According to HSE06 hybrid DFT, CdSnGeZnO₄ (space group Pm, No. 6) (sheared by +4.5% between the [010] and [001] axes) has a calculated smallest direct gap of 2.127 eV, a strain energy of 1.595 meV per atom and a shearing stress (τ) of 0.762 GPa.
At the HSE06 hybrid DFT level, SrWO4 (space group P2/c) shows a calculated smallest direct gap of 5.000 eV.
At the r2SCAN meta-GGA level, SrSnV2O8 (space group P-3m1) (-4.5% biaxial strain in the (11-20) plane) shows a calculated smallest direct gap of 3.790 eV.
According to TASK, AcAg₂BSe₃S (space group P1, No. 1) has a calculated smallest direct gap of 1.149 eV.